Simulation summary

[r2SCAN+rVV10] MoCl5 on clean Ta-terminated θ-TaN(0001), coverage 1.12 per nm², reacted: split into MoCl2 (on Ta) and 3 × Cl (on Ta), 3 Mo-Cl bonds opened (remark: the surface is metastable, as it has a lower form): non-local dispersion part of the adsorption energy = -1.00 eV